According to hybrid DFT (HSE06), extra O atom at an interstitial site near the amorphous Hf0.5Zr0.5O2/amorphous SiO2 interface (amorphous Hf0.5Zr0.5O2 layer, 5.8 Å away from interface 2, bonded to 2 oxygen when the charge is +2, and to 1 hafnium and 2 zirconium when it is -2) (remark: one site in one model; the defect moves or rebonds away from this site; not converged with the cell's size; its depth differs with its charge; this method missed its lab check) has a trap energy ET − EV for the 0/-2 transition, with respect to the a-Hf0.5Zr0.5O2 valence band of 1.86 eV, a thermodynamic transition level (0/-2), energy below the conduction band minimum of amorphous Hf0.5Zr0.5O2 of 3.45 eV, a trap energy ET − EV for the 0/-2 transition, with respect to the a-SiO2 valence band of 2.44 eV and a thermodynamic transition level (0/-2), energy below the conduction band minimum of amorphous SiO2 of 5.04 eV.